## wurtzite gallium(III) nitride, fluorine at the nitrogen position next to fluorine at the nitrogen position, charge +1, spin 1/2, about C1 symmetry, nucleus: Ga with 1 F at 1.88 Å, 2 N at 1.92 to 1.93 Å and 1 Ga at 2.51 Å, 3.19 Å from the atom with the most spin
HSE06 results
remark: this charge is never the stable one
e²qQ/h for ⁶⁹Ga: 48.5 MHz
quadrupolar asymmetry parameter ηQ: 0.11
Voronoi atomic spin population ρ: 0.162 electrons
atomic s spin population ρs (PAW sphere): 0.055 electrons
p-orbital spin population in the atom's PAW sphere: 0.069 electrons
d-orbital spin population in the atom's PAW sphere: 0.006 electrons